Calculated properties

transition-state theory on rev-vdW-DF2//r2SCAN+rVV10 gives the reaction HfCl4 → HfCl3* + Cl* at a full inhibitor layer of bis(dimethylamino)dimethylsilane (bound by SiMe2(NMe2)2 → SiC6H17N2* + ½ H2; 1.2 per nm²) on bare Pt(111) (1.67 nm² cell, gas at 10 Pa) (remark: not checked against measurements; with estimated vibrations) a Arrhenius activation energy of the reaction from the adsorbed state (250 °C) of 0.45 eV, a log10 of the rate constant of the reaction from the adsorbed state in s⁻¹ (250 °C) of 8.8, a log10 of the reverse rate constant in s⁻¹ (250 °C) of 11.4 and a log10 of the forward rate per site in s⁻¹, ignoring the reverse reaction (250 °C) of 4.1.
RPBE + transition-state theory with r2SCAN vibrations gives Zr4Al3 (space group P6/mmm) (0.2 at.% excess Al) (remark: the same calculation in r2SCAN missed its lab check on diffusion in compounds; leaves out a mechanism that could be faster; a lower path may exist) a Arrhenius activation energy at 300 °C of the net-transport (not tracer) diffusivity of whole formula units (in the basal plane) of 4.16 eV, a log10 of the net-transport (not tracer) diffusivity of whole formula units in cm²/s at 100 °C (in the basal plane) of -57.9, a log10 of the net-transport (not tracer) diffusivity of whole formula units in cm²/s at 300 °C (in the basal plane) of -38.3 and a log10 of the net-transport (not tracer) diffusivity of whole formula units in cm²/s at 400 °C (in the basal plane) of -32.9.
RPBE gives a Zr_Fe center in bcc iron (space group Im-3m, cubic) a local moment on the solute of -0.4 μB and a change in the total moment from the defect of -3.4 μB.
HSE06 ΔSCF on r2SCAN+rVV10 geometries predicts that an O atom (bonded to 2 H, and to Hf of the surface; donating an H bond to O) of intact adsorbed H2O on clean m-HfO2(-111) (areal coverage of 0.76 per square nanometer) (remark: its lab check passed, but had no case like this; at best metastable, as a reacted form is lower) has a core-level O 1s binding energy (from the vacuum level of the adsorbate-free surface, calibrated to one measured line) of 538.20 eV and a core-level O 1s binding-energy shift (relative to the substrate's own line) of 2.71 eV.